DFT results

r2SCAN gives a Ga atom (with a share of the trapped electrons; neighbours O at 1.86, 1.87 and 2.05 Å; nearest metal Zn at 2.40 Å; 2.12 Å from the defect) at an O vacancy with one H 2.5 Å away (charge -1; as H on metal; the missing O was bonded to 2 Ga and 2 Zn; the metals nearest to the vacant site are Zn at 1.6 Å, Ga at 2.1 Å, Ga at 2.2 Å, Zn at 2.4 Å and Ga at 3.6 Å) in gallium zinc oxide (amorphous, 2 Ga per 1 Zn) (remark: not checked against measurements; a learned potential made the glass; metals trap two of the electrons; without the cell's charged background, about 0.2 eV higher per unit of positive charge; with the core hole its sign may differ) an initial-state ΔBE(Ga 1s) vs. the Ga mean in the defect-free film of -0.48 eV and an initial-state contribution to the Ga 1s binding energy shift, referenced to the same atom with no defect present of -0.59 eV. r2SCAN gives a Ga atom (neighbours O at 1.86, 1.89 and 1.90 Å; H at 1.54 Å; nearest metal Ga at 3.09 Å; 1.54 Å from the defect) at an O vacancy holding one H (charge -1; as H on metal; the missing O was bonded to 3 Ga; nearest metals Ga at 1.7 Å, Ga at 1.8 Å, Ga at 2.2 Å, In at 3.2 Å and Ga at 3.4 Å) in indium gallium oxide (amorphous, 1 In per 5 Ga) (remark: not checked against measurements; a learned potential made the glass; metals trap two of the electrons, and in HSE06 such forms are almost never as stable as charge +1; without the cell's charged background, about 0.2 eV higher per unit of positive charge; with the core hole its sign may differ) an initial-state ΔBE(Ga 1s) vs. the Ga mean in the defect-free film of 0.38 eV and an initial-state contribution to the Ga 1s binding energy shift, referenced to the same atom with no defect present of 0.53 eV. r2SCAN predicts that a Ga atom (bonded to 5 O; 2.81 Å from the defect) at interstitial H (charge -1; as a hydroxyl; nearest metals Ga at 2.4 Å, Ga at 2.5 Å, Ga at 2.7 Å, Ga at 2.7 Å and Ga at 2.8 Å) in amorphous Ga2O3 (remark: not checked against measurements; a learned potential made the glass; metals trap two of the electrons; without the cell's charged background, about 0.2 eV higher per unit of positive charge; with the core hole its sign may differ) has an initial-state ΔBE(Ga 1s) vs. the Ga mean in the defect-free film of -0.05 eV and an initial-state contribution to the Ga 1s binding energy shift, referenced to the same atom with no defect present of 0.07 eV.